Computed values

Calculations on YScV2Si4S4 (#107) with r2SCAN yield a V/N of 16.1 Å^3/atom.